Computed values

At the DFT-PBEsol level, the Pt solute–vacancy exchange jump into a neighboring Nb site of Nb (Im-3m, no. 229) (2.86 Å jump with fractional vector 0.5, 0.5, 0.5) (remark: not checked against measurements) shows a migration barrier of 1.40 eV.

According to RPBE, the Mo solute–vacancy exchange jump into a neighboring Ag site of Ag (Fm-3m, no. 225) (2.9 Å jump with fractional vector 0, 0.5, 0.5) (remark: not checked against measurements; sensitive to the k-points; not relaxed in its magnetic state) has a migration barrier of 0.72 eV.

According to DFT-PBEsol, the Rh solute–vacancy exchange jump into a neighboring Ru site of Ru (P63/mmc, no. 194) (2.64 Å jump with fractional vector 0.33, 0.67, 0.5) (remark: not checked against measurements) has a migration barrier of 2.39 eV.

At the DFT-PBEsol level, the jump of one host Al atom into a neighboring Al vacancy in Al3Ni (Pnma) (2.83 Å jump with fractional vector 0, -0.39, 0, from the 8d Al site to an equivalent one) (remark: not checked against measurements) shows a migration barrier of 0.85 eV.

At the RPBE level, the jump of one solute Ru atom into a neighboring Au vacancy in Au (Fm-3m) (2.92 Å jump with fractional vector 0, 0.5, 0.5) (remark: not checked against measurements; sensitive to the k-points; not relaxed in its magnetic state; may depend on the cell's size) shows a migration barrier of 0.94 eV.

At the RPBE level, a single Sc self-diffusion hop by the vacancy mechanism in ScAl (Pm-3m, no. 221) (3.37 Å jump with fractional vector 1, 0, 0) (remark: not checked against measurements; may depend on the cell's size; the crystal distorts easily, so it may depend on the cell) shows a migration barrier of 1.31 eV.

At the DFT-PBEsol level, the jump of one host Al atom into a neighboring Al vacancy in Al3Zr (Pm-3m) (2.89 Å jump with fractional vector 0.5, 0.5, 0) (remark: not checked against measurements) shows a migration barrier of 0.94 eV.

At the RPBE level, a single Si self-diffusion hop by the vacancy mechanism in TiSi2 (Cmcm, no. 63) (2.38 Å jump with fractional vector 0, 0.12, 0.5, from the 4c Si site whose nearest neighbor is Si at 2.38 Å to an equivalent one) (remark: not checked against measurements) shows a migration barrier of 0.25 eV.

At the DFT-PBEsol level, a single Rh self-diffusion hop by the vacancy mechanism in RhAl (Pm-3m, no. 221) (2.98 Å jump with fractional vector 1, 0, 0) (remark: not checked against measurements) shows a migration barrier of 3.51 eV.

According to DFT-PBEsol, a single Si self-diffusion hop by the vacancy mechanism in ZrSi2 (Cmcm, no. 63) (2.6 Å jump with fractional vector -0.5, 0, -0.5, from the 4c Si site whose nearest neighbor is Si at 2.60 Å to an equivalent one) (remark: not checked against measurements) has a migration barrier of 0.74 eV.

According to DFT-r2SCAN, a single Zr self-diffusion hop by the vacancy mechanism in Zr3Al (Pm-3m, no. 221) (3.1 Å jump with fractional vector 0.5, 0, 0.5) (remark: not checked against measurements) has a migration barrier of 1.01 eV.

According to DFT-PBEsol, the Ga solute–vacancy exchange jump into a neighboring Ir site of Ir (Fm-3m, no. 225) (2.72 Å jump with fractional vector 0, 0.5, 0.5) (remark: not checked against measurements) has a migration barrier of 0.40 eV.

According to RPBE, the Si solute–vacancy exchange jump into a neighboring Al site of Al (Fm-3m, no. 225) (2.83 Å jump with fractional vector 0, 0.5, 0.5) (remark: not checked against measurements) has a migration barrier of 0.50 eV.

According to DFT-PBEsol, a single La self-diffusion hop by the vacancy mechanism in Al2La (Fd-3m, no. 227) (3.52 Å jump with fractional vector 0.25, 0.25, 0.25) (remark: not checked against measurements) has a migration barrier of 0.70 eV.

According to DFT-r2SCAN, the jump of one solute In atom into a neighboring Mo vacancy in Mo (Im-3m) (2.73 Å jump with fractional vector 0.5, 0.5, 0.5) (remark: not checked against measurements) has a migration barrier of 0.55 eV.